First-principles data

tetragonal YInF$_6$ (No. 123); PET-MAD-S 1.6 (machine-learned potential); K$_0$: 87 GPa
Pb3STe2 (I4/mmm); PBEsol; cell length a: 4.451 angstrom; c: 18.76 angstrom; calculated density: 8.122 g/cm³; mean nearest-neighbour distance: 3.036 angstrom; smallest first-neighbour distance of tellurium: 3.159 angstrom; longest Te–X distance (X = first-shell neighbor): 3.278 angstrom
Ti8CN7 (Cmmm), +3% biaxial strain in the (001) plane; PET-OMat-S (machine-learned potential); strain energy: 28.43 meV per atom; mean in-plane stress (negative in compression): 14.52 GPa
monoclinic LaY$_2$LuO$_6$ (No. 6); PBEsol; cell length a: 5.808 angstrom; b-axis lattice constant: 3.662 angstrom; c: 6.465 angstrom; calculated density: 7.098 g/cm³; mean nearest-neighbour distance: 2.247 angstrom; lattice angle β of the conventional cell: 90.71 °
tetragonal TiV$_4$Si$_3$ (No. 140), +1.5% (001) biaxial strain; r²SCAN; volume per atom: 13.5 Å³ per atom
tetragonal SiO$_2$ (No. 141); LDA; relative energy vs. the C2/c polymorph: 7.94 meV per atom
tetragonal LiAg$_2$Tl (No. 139); PBE; volume per atom: 19.2 Å³ per atom
monoclinic Na$_2$H$_2$OSe (No. 6), with the lattice vectors of Na$_2$H$_2$OS; PBEsol; theoretical smallest direct gap: 2.689 eV
monoclinic W$_2$MoGe$_3$Si$_3$ (No. 8); PBEsol; E$_f$: -0.29 eV atom⁻¹
trigonal WSn$_4$S$_{10}$ (No. 164); rVV10; calculated density: 4.799 g/cm³; mean nearest-neighbour distance: 2.583 angstrom; cell length a: 3.658 angstrom; c: 29.24 angstrom; mean distance between the tungsten site and the 6 closest atoms: 2.515 angstrom
trigonal MgZn$_2$O$_3$ (No. 156), biaxially strained by +1.5% in the (10$\bar{1}$0) plane, cell otherwise fixed; PBEsol; hole eff. mass (directional harmonic avg.): 0.704 mₑ; strain energy: 4.473 meV per atom; mean in-plane stress (negative in compression): 4.221 GPa
orthorhombic Eu$_2$Pt$_2$NiC$_6$ (No. 65); PBE+U; cell length a: 8.693 angstrom; b-axis lattice constant: 9.086 angstrom; c: 3.365 angstrom
rhombohedral AlInN$_2$ (No. 166); SCAN; theoretical smallest direct gap: 2.850 eV; vs experiment: Al0.5In0.5N (alloy, wurtzite, P63mc): optical gap 2.56 eV (film, sputtered on sapphire, degenerate n-type 10^20-10^21 cm-3, Burstein-Moss shifted)
cubic LiAuCuIn (No. 216); PBEsol; volume per atom: 15.2 Å³ per atom
PbZrO3 (Pnma); r²SCAN; theoretical smallest direct gap: 3.152 eV
rhombohedral GeBi$_2$S$_2$Te$_2$ (No. 160); LDA; volume per atom: 26.3 Å³ per atom